Computed values

1. NbWMoRe (F-43m): rev-vdW-DF2 magnetization M 0.0 Bohr magnetons per atom
2. Ca2ThP2Br2 (R-3m): r2SCAN+rVV10 magnetization M 0.0 Bohr magnetons per atom
3. RaCu2 (P6/mmm): r²SCAN magnetization M 0.0 Bohr magnetons per atom
4. Cs3InGa2S6 (C2/c): r2SCAN+rVV10 magnetization M 0.0 Bohr magnetons per atom
5. BaSrGe6 (P-6m2): r²SCAN magnetization M 0.0 Bohr magnetons per atom
6. LuF3 (Pm-3m): r²SCAN magnetization M 0.0 Bohr magnetons per atom
7. LaPtGa3 (I4mm): r²SCAN magnetization M 0.0 Bohr magnetons per atom
8. SnIF (Ama2): r²SCAN magnetization M 0.0 Bohr magnetons per atom
9. LiSrFe4P4 (P4/mmm): r²SCAN magnetization M 0.0 Bohr magnetons per atom
10. KCu2Te2 (I4/mmm): r2SCAN+rVV10 magnetization M 0.0 Bohr magnetons per atom
11. Pr2Sn2O7 (Fd-3m): r²SCAN (remark: 4f moments left out) magnetization M 0.0 Bohr magnetons per atom
12. ordered K0.5Na0.5BO2 (P1): r²SCAN magnetization M 0.0 Bohr magnetons per atom
13. HfAsI (P3m1): r2SCAN+D4 magnetization M 0.0 Bohr magnetons per atom
14. Ba2Mn2SbAsF2 (Pmma): r²SCAN magnetization M 0.0 Bohr magnetons per atom
15. Li3NiCu2Al3 (P-62m): GGA-PBE magnetization M 0.0 Bohr magnetons per atom
16. ordered Mg0.5Cd0.5Cl2 (R-3m): optB86b-vdW magnetization M 0.0 Bohr magnetons per atom
17. RbCuO (Pnma): r2SCAN+rVV10 magnetization M 0.0 Bohr magnetons per atom
18. Y3AlBr3 (Pm-3m): r²SCAN magnetization M 0.0 Bohr magnetons per atom
19. KBaNbO4 (Cm): r²SCAN magnetization M 0.0 Bohr magnetons per atom
20. Rb4KBi2 (R-3m): r2SCAN+rVV10 magnetization M 0.0 Bohr magnetons per atom
21. rock-salt CsCl (Fm-3m): rev-vdW-DF2 magnetization M 0.0 Bohr magnetons per atom
22. chalcopyrite ZnSiAs2: r2SCAN+D4 magnetization M 0.0 Bohr magnetons per atom
23. Ti3B4H (R-3m): r²SCAN (remark: the magnetic order is undecided) magnetization M 0.0 Bohr magnetons per atom
24. Rb5Ag3Cr4O16 (P-3m1): r2SCAN+rVV10 magnetization M 0.0 Bohr magnetons per atom